[r²SCAN+rVV10] triclinic C2H8ClN5O (space group P-1, No. 2): rigidity modulus = 6.6 GPa, tensile modulus = 17.8 GPa, Poisson ratio = 0.34, ρ = 1.63 g cm⁻³, K = 16.6 GPa, universal anisotropy index A^U = 11
[DFT (r2SCAN)] trigonal MgSr2RaSi2O8 (space group P-3m1, No. 164): electron effective mass for density of states calculations = 0.39 m0, effective density of states in the conduction band at 300 K = 6.1e+18 cm^-3, E_CB2 − E_CB1 = 0.67 eV, hole effective mass m_p* = 2.5 m0, density-of-states mass m_d* for holes = 4.0 m0, effective density of states at the valence band edge at 300 K = 2e+20 cm^-3